ordered Mg<sub>0.6</sub>Zn<sub>0.4</sub>S<sub>0.6</sub>Se<sub>0.4</sub> (space group R3m) | LDA (remark: doubtful: it includes the strain energy of another functional's geometry) | formation energy from the elements: -1.19 eV per atom
ordered InP<sub>0.5</sub>As<sub>0.5</sub> (space group P-4m2) | PBEsol+D3(BJ)-ATM | formation energy from the elements: -0.14 eV per atom
TiIn<sub>3</sub>O<sub>6</sub> (space group R3) | r²SCAN | net magnetization: 0.06 μB per atom
MnRhNiSn (space group F-43m), +2% biaxial strain in the (111) plane | PBEsol | D(E) averaged from about 0.2 eV below to about 0.2 eV above E<sub>F</sub>: 0.756 states/eV per atom | average Fermi velocity: 4.021 10⁵ m/s | spin polarisation of the electronic states near the Fermi level: -31.41 % | largest atomic spin magnetic moment: 3.528 μB | strain energy E<sub>s</sub>: 11.04 meV atom⁻¹ | mean in-plane stress σ<sub>∥</sub> (positive = tensile): 6.126 GPa
Na3YF6 (space group Fm-3m) | AM05 (remark: doubtful) | hole effective mass (harmonic mean over directions): 4.505 m₀
Ba2ZrTiSe6 (space group Pmm2), at 6 GPa | PBE | a: 5.036 Å | cell length b: 9.979 Å | unit-cell edge length c: 5.084 Å | theoretical density: 5.769 g cm⁻³ | mean nearest-neighbour distance: 2.665 Å | minimum first-shell distance around Zr: 2.481 Å
Fe<sub>2</sub>PBr (space group R-3m), at 9 gigapascals | PBEsol (remark: doubtful) | D(E) averaged from about 0.2 eV below to about 0.2 eV above E<sub>F</sub>: 0.482 states/eV per atom | spin polarisation of the electronic states near the Fermi level: -53.32 %
body-centered cubic magnesium | MACE-MPA-0 (machine-learned potential) | structural energy difference ΔE relative to the hcp phase: 24.75 meV atom⁻¹